DFT results

Task: estimate the DFT-r2SCAN result for Cs$_2$NiAs$_2$ (cesium nickel arsenide) (I4/mmm, #139).
Answer: cell volume per atom 37.5 Å3/atom

Task: estimate the r²SCAN+rVV10 result for BaP$_7$ (barium phosphide) (P$\bar{1}$, #2).
Answer: cell volume per atom 26.8 Å3/atom

Task: estimate the r²SCAN+U+rVV10 result for CoPO$_3$F (P6$_3$mc, #186).
Answer: cell volume per atom 11.2 Å3/atom

Q: What does DFT-r2SCAN give for CaMg$_2$Ni$_7$B$_2$ (calcium magnesium nickel boride) (R$\bar{3}$m, #166)?
A: The cell volume per atom is 12.1 Å3/atom.

Q: What does r²SCAN+rVV10 give for AlScMg2Se5 (P3m1, #156)?
A: The cell volume per atom is 22.7 Å3/atom.

Q: What does DFT-r2SCAN give for NaLaTe$_2$ (sodium lanthanum telluride) (P$\bar{3}$m1, #164)?
A: The cell volume per atom is 35.5 Å3/atom.

Q: What does DFT-r2SCAN give for Fe$_3$Be$_2$Ge (iron beryllium germanide) (P6/mmm, #191)?
A: The cell volume per atom is 12.7 Å3/atom.

Q: What does rev-vdW-DF2 give for Ti$_2$N$_2$IBr (Pmm2, #25)?
A: The cell volume per atom is 19.6 Å3/atom.